P63/mmc Mo2GaC(0001) on Pbcn BiVO4(001) / r2SCAN+rVV10 / minimum distance across the interface d_min: 2.03 Å / interface dipole Δ: -0.217 eV
GaSe on Sb2Te3 / r2SCAN+rVV10 with HSE06 band edges / band offset CBM(GaSe) − CBM(Sb2Te3): 1.08 eV
InAs/InAs0.8125P0.1875 heterojunction, (001) orientation, at the in-plane lattice constant of InAs / HSE06+SOC / band offset CBM(InAs0.8125P0.1875) − CBM(InAs): 0.0819 eV / band offset VBM(InAs) − VBM(InAs0.8125P0.1875): 0.0474 eV / theoretical energy gap of InAs: 0.300 eV / theoretical energy gap of InAs0.8125P0.1875: 0.429 eV
Mg0.125Zn0.875O/Cd0.0625Zn0.9375O heterojunction, (0001) orientation, at the in-plane lattice constant of GaN / HSE06+SOC / band offset CBM(Cd0.0625Zn0.9375O) − CBM(Mg0.125Zn0.875O): -0.334 eV / theoretical energy gap of Mg0.125Zn0.875O: 2.73 eV / theoretical energy gap of Cd0.0625Zn0.9375O: 2.26 eV